Q: What does r²SCAN give for Zr2MoN2 in P4/nmm?
A: The net spin moment is 0.00 μB per atom.

Q: What does r²SCAN give for LiCrTiO4 in P4322?
A: The net spin moment is 0.00 μB per atom.